Formula  Symmetry  System  Method  Ionization potential [eV]
InSb$_{2}$Se  P$\bar{1}$  (010) slab, 7.0 Å thick film  PBEsol  4.48